First-principles data

Task: estimate the HSE06 result for interstitial Zn in BN (space group F-43m) (neutral) (remark: from a small supercell, whose images affect the defect strongly).
Answer: on-site IFC of Zn (softest axis) 25.4 eV/Å², middle eigenvalue of the on-site force-constant matrix of Zn 32.1 eV/Å² and Zn self-force constant along the stiffest principal axis 35.0 eV/Å²